formula & symmetry & system & theory & remark & result \\
\hline
hydrogenated amorphous silicon carbonitride (SiCN:H) with 39% H (modelled as Si36N22C28H54) & - & reaction Si-CH3 + CH3OH → Si-OCH3 + CH4 of one molecule with one Si-CH3 bond, at one 1.86 Å bond picked for a low product, with the attacked Si bonded to 1 H, 2 N and 1 C, and the leaving C to 3 H and 1 Si at angles of 105°, 107° and 120° to the bond, at the transition state & r²SCAN+rVV10 & the glass is a bond-switching model & Bader charge of the attacked Si 2.96 e; Bader charge of the leaving C -0.58 e; Bader charge of the molecule's O -1.29 e; Bader charge of the transferred H 0.38 e \\
a-Si3N4 with 4.3 NH2/nm² and 4.3 NH/nm² & - & MoO2Cl2 adsorbed on a full inhibitor layer of butyltrihydroxysilane (bound by Si(nBu)(OH)3 + NH2* → SiC4H11O3* + NH3; 3.4 per nm²), lateral cell area: 1.16 nm² & transition-state theory on HSE06-D3(BJ)//r²SCAN+rVV10 & not checked against measurements; one patch of a glass that a learned potential made; the slab has a lower form; with estimated vibrations & log10 of the rate constant of molecular desorption in s⁻¹ (250 °C) 12.5 \\
gaseous IrOBr4 & - & name: tetrabromooxoiridium & B2GP-PLYP-D3(BJ)//ωB97X-D3(BJ) & not checked against measurements; lacks the spin-orbit correction & vertical ionization energy 9.88 eV \\
a free-standing (011) film of 5 cation layers cut from polar orthorhombic (Pmn21) HfO2 & - & indexed on a 3.4 × 5.1 × 3.8 Å cell, with 1 × (F⁻ added on the positive face and O replaced by F on the negative face) per 43 Å² cell & PBEsol on r²SCAN+rVV10 geometries & not checked against measurements; includes the effect of the field from its faces' net charge; it may have no barrier to the lower form; rough, as the bare film leaves this phase; only metastable & energy change from the bare film (per pair of charges put on the faces, taking up HF and giving off H2O, negative if favorable) -0.417 eV \\
orthorhombic La3Ni4Si4 & No. 71 & r2SCAN-relaxed structure, a < b < c & r²SCAN + SOC + Boltzmann transport with a constant mean free path & the same calculation in r2SCAN missed its lab check & apparent carrier density from the size of the mean Hall coefficient at 295 K 3.84 ×10²² cm⁻³; Hall mobility at 295 K per nm of mean free path 1.01 cm²/(V s) \\
orthorhombic disilicon dinitride oxide & No. 36 & antisite oxygen on the nitrogen sublattice next to a silicon vacancy, C1 geometry, q = -3 & r²SCAN & - & mean distance from O to 2 Si neighbours (for the defect's O) 1.604 Å; net spin moment 0 μB \\
the reaction CH3NH2* → CH3* + NH2* on Al-terminated Al3Ta(110) & - & - & RPBE//rev-vdW-DF2 & not checked against measurements & reaction energy (each species adsorbed separately) -0.82 eV \\
the gas-phase dissociative ionization e⁻ + Nb(NMe2) → Nb⁺ + NMe2 + 2 e⁻ & - & - & r²SCAN-D4//ωB97X-D3(BJ) & not checked against measurements; an atom's spin-orbit lowering may be too small & thermochemical threshold energy at 0 K 10.41 eV \\
a-SiO2 slab with 4.1 surface OH per nm² & - & reaction O-[C3H9Si]* + Ru(acac)2(CO)2 → O-Ru(acac)(CO)2* + [C3H9Si]acac (Ru(acac)2(CO)2 = bis(acetylacetonato)dicarbonylruthenium) at a full inhibitor layer of (dimethylamino)trimethylsilane (bound by SiMe3(NMe2) + H* → SiC3H9* + C2H7N; 2.8 per nm²), less one molecule per cell,, lateral cell area: 1.45 nm² & r²SCAN+rVV10 & not checked against measurements; one patch of a glass that a learned potential made; the slab has a lower form & reaction energy (from the separated reactants to the adsorbed products) 1.63 eV; reaction energy (from the separated reactants to the separated products) 1.70 eV \\
Ti at the (10-12)[1-210] symmetric tilt grain boundary in hcp Ru & - & one solute atom per 0.69 nm² & r²SCAN & not checked against measurements & free-surface segregation energy from a substitutional site in bulk Ru (negative if bound) (solute left where the cleavage finds it) -0.45 eV \\
hexagonal niobium disilicide & No. 180 & substitutional titanium impurity at the silicon site & r²SCAN + defect scattering theory & not checked against measurements & residual resistivity in the dilute limit (averaged over directions) 41.5 μΩ cm per at.%; residual resistivity in the dilute limit (along a) 48.6 μΩ cm per at.%; residual resistivity in the dilute limit (along c) 27.1 μΩ cm per at.% \\
SnO2 (P42/mnm) with a substitutional niobium concentration of 1.7×10²¹ cm⁻³ (6.25% of the tin positions) & - & without spin-orbit coupling, periodic arrangement of neutral dopant atoms, undoped bulk r2SCAN cell dimensions & LAK on r²SCAN geometries & not checked against measurements; dopant states pin the Fermi level, so the carrier count is an estimate & shift of the valence band edge on doping (aligned at the host's cores) -0.001 eV; spectral weight kept by the valence band edge 100 %; share of the valence band edge on Nb 0.0 %; spin splitting of the valence band edge (minority minus majority) -0.003 eV; shift of the conduction band edge on doping (aligned at the host's cores) 0.219 eV; spectral weight kept by the conduction band edge 83 % \\
freestanding (100)-oriented Hf0.5Zr0.5O2 thin film 6 cation layers thick, cut from the ferroelectric orthorhombic Pca2_1 phase & - & polar along c, Hf and Zr ordered in alternate layers, after adsorption of 1 H2O on each face of the 26 Å² cell & LDA on r²SCAN+rVV10 geometries & the same calculation in r2SCAN+rVV10 missed its lab check & surface energy (mean of both faces, relative to the crystal and free H2O at 0 K) 0.29 J/m2; energy change from the bare film (per H2O taken up, negative if favorable) -2.436 eV \\
one Sn atom on free-standing graphene with a single C vacancy whose 3 rim atoms are replaced by N & - & - & HSE06+rVV10 on r²SCAN+rVV10 geometries & not checked against measurements & barrier to pass through the sheet from where it lands 5.52 eV \\
atomic N adsorbed on bare TiN(111), ending in Ti & - & coverage 1.08 per nm² & r²SCAN+rVV10 & the slab's magnetism is unchecked; the slab's magnetism is probably much exaggerated & deformation energy of the surface 0.27 eV; interaction energy of the deformed adsorbate and surface -7.93 eV; nonlocal dispersion term of the adsorption energy -0.09 eV; zero-point energy change on adsorption 0.09 eV; highest harmonic wavenumber of the adsorbate 629 cm-1 \\
cubic indium sesquioxide & - & migration of the beryllium interstitial, path: the lowest for long-range travel, charge +2 & r²SCAN & a rival form or path lies close; not checked against measurements & lowest principal value of the saddle's elastic dipole less the ground state's orientation average (positive if it expands the crystal) -14.4 eV; middle principal value of the saddle's elastic dipole less the ground state's orientation average (positive if it expands the crystal) -3.2 eV; highest principal value of the saddle's elastic dipole less the ground state's orientation average (positive if it expands the crystal) 0.5 eV \\
one Ru atom on free-standing pristine monolayer 1T-HfSe2 & - & - & r²SCAN+rVV10 & not checked against measurements; assumes that the spin changes freely & barrier to pass through the sheet from where it lands 1.73 eV \\
surface reaction AlCl2* + CuCl* ⟶ AlCl3* + Cu* on the Al-terminated (001) slab of θ-phase CuAl2 & - & - & rev-vdW-DF2 & - & Cu-Cl distance in the transition state (breaking bond) 2.57 Å; Al-Cl distance in the transition state (forming bond) 2.50 Å; magnitude of the transition state's imaginary frequency (rigid slab) 31 cm-1; net Bader charge on the adsorbate in the transition state -1.88 e; zero-point correction to the forward barrier -0.01 eV \\
reaction MoO(PhEt)* → MoO* + PhEt* on Mo(110) & - & PhEt: ethylbenzene & harmonic transition-state theory on r²SCAN+rVV10//rev-vdW-DF2 & the same calculation in rev-vdW-DF2 missed its lab check on barriers; the saddle has no imaginary mode on a rigid slab & log10 of the forward rate constant in s⁻¹ (200 °C) 5.1; log10 of the forward rate constant in s⁻¹ (300 °C) 6.5; log10 of the forward rate constant in s⁻¹ (400 °C) 7.4; log10 of the backward rate constant in s⁻¹ (300 °C, per site at unit coverages) 8.7 \\
CH adsorption on Si-terminated MnP-type RhSi(011), axes ordered b < a < c & - & - & RPBE//rev-vdW-DF2 & the same calculation in rev-vdW-DF2 missed its lab check & formation energy (against CH4(g) and H2(g)) 2.29 eV \\
first transition state in the aqueous cleavage of the Zn-O bond of Zn(OH)(H2O)2-OZn(OH)(H2O)2 (a cluster model of an oxide of In, Ga, Zn or Sn, such as IGZO or ITO) by H2O2 (keeping its O-O bond) & - & 3 further explicit waters, etchant at 1 mol/L, a path on which the metal first binds the new group; at this point: Zn-O forms and 2 H transfers & ωB97M-V/SMD//B3LYP-D4 & - & Zn-O Wiberg bond order (bond to the leaving group) 0.16; intrinsic atomic orbital charge on the central Zn 1.54 e; intrinsic atomic orbital charge on the leaving O -1.10 e; Zn-O Wiberg bond order (forming bond) 0.10 \\
2H-MoS2 (space group P63/mmc) doped with 2.3×10²¹ cm⁻³ vanadium occupying 12.5% of the molybdenum sites & - & layered bulk, neutral dopants in a periodic supercell, undoped r2SCAN+rVV10 lattice parameters, without SOC & HSE06 on r²SCAN+rVV10 geometries & not checked against measurements & Fermi level below the valence band edge (undoped host with as many holes in rigid bands) 0.717 eV; density of states at the Fermi level (undoped host with as many holes in rigid bands) 9.9e+21 per eV per cm³ \\
a-InGaZnO4 at a low density of 5.53 g/cm³ & - & In atom (neighbours O at 2.10, 2.13, 2.14 and 2.19 Å; H at 1.83 Å; nearest metal Zn at 2.99 Å; 1.83 Å from the defect) at an O vacancy holding two H (charge +2; as one H on metal and a hydroxyl; the missing O was bonded to 2 In and 2 Zn; nearest metals In at 1.9 Å, In at 2.1 Å, Zn at 2.4 Å, Zn at 3.1 Å and Ga at 3.6 Å) & LAK ΔSCF on r²SCAN geometries & not checked against measurements; a learned potential made the glass; without the cell's charged background, about 0.2 eV higher per unit of positive charge & core-level In 3d binding-energy shift (relative to its element's mean in the defect-free film) 0.76 eV \\
rock-salt magnesia & - & substitutional carbon impurity at the oxygen site, charge +3, spin 1/2, about Cs symmetry, nucleus: Mg with 6 O at 1.99 to 2.15 Å and 1 C at 2.40 Å, 2.4 Å from the atom with the most spin & HSE06 & this charge is never the stable one & quadrupole coupling eQVzz/h of ²⁵Mg 1.70 MHz; field-gradient asymmetry η 0.65; net spin on the atom (in its Voronoi cell) 0.003 electrons \\